HISS+SOC gives C54 TiGe2 (space group Fddd) (+2% uniaxial strain along [100]) a density of states within about 0.2 eV of the Fermi level of 0.249 states/eV per atom, an energy relative to the unstrained cell of 4.116 meV/atom and a uniaxial stress, positive in tension of 4.278 GPa.

WC predicts that In5CdLa (space group P4/mmm) (remark: doubtful) has a density of states within about 0.2 eV of the Fermi level of 0.383 states/eV per atom.

WC gives W2AlPt (space group Pmmm) a density of states within about 0.2 eV of the Fermi level of 0.516 states/eV per atom and a mean Fermi velocity of 3.527 10⁵ m/s.

MS-B86bl gives W5Ta4 (space group P-3m1) a density of states within about 0.2 eV of the Fermi level of 0.610 states/eV per atom.

r²SCAN predicts that AgInSe2 (space group R-3m) has a density of states within about 0.2 eV of the Fermi level of 0.223 states/eV per atom and a mean Fermi velocity of 3.520 10⁵ m/s.

optB88-vdW predicts that Al2CuIr (space group Cmme) has a density of states within about 0.2 eV of the Fermi level of 0.085 states/eV per atom.

PBEsol gives WMn2B4 (space group Immm) (+3% biaxial strain in the (010) plane) a density of states within about 0.2 eV of the Fermi level of 0.349 states/eV per atom, a spin polarisation near the Fermi level of -27.75 %, a largest spin moment on one atom of 1.757 μB, an energy relative to the unstrained cell of 28.05 meV/atom and a mean in-plane stress, positive in tension of 17.42 GPa.

HSE06+D3(BJ) gives Ta2SiSeTe (space group P3m1) (+2% [1-100] uniaxial strain) a density of states within about 0.2 eV of the Fermi level of 0.198 states/eV per atom.

PBEsol+SOC predicts that AgMn2Sc3 (space group P4/mmm) has a density of states within about 0.2 eV of the Fermi level of 1.158 states/eV per atom, a largest spin moment on one atom of 1.908 μB and a largest orbital moment on one atom, in size of 0.014 μB.

PBEsol predicts that V2WTiC4 (space group C2/m) has a density of states within about 0.2 eV of the Fermi level of 0.439 states/eV per atom, a shear modulus (Hill average) of 227.7 GPa, a Young's modulus (Hill average) of 554.6 GPa, a Poisson's ratio (Hill average) of 0.218, a longitudinal speed of sound in a polycrystal of 8.644 km/s and a transverse speed of sound in a polycrystal of 5.192 km/s.

HSE06 predicts that PtPd2ZrSi4 (space group Pm) has a density of states within about 0.2 eV of the Fermi level of 0.285 states/eV per atom.

r²SCAN gives ZnCo2Sc3 (space group P4/mmm) a density of states within about 0.2 eV of the Fermi level of 0.438 states/eV per atom, a spin polarisation near the Fermi level of 33.94 %, a shear modulus (Hill average) of 58.86 GPa, a Young's modulus (Hill average) of 145.2 GPa, an elastic constant C11 of 167.2 GPa and an elastic constant C12 of 46.71 GPa.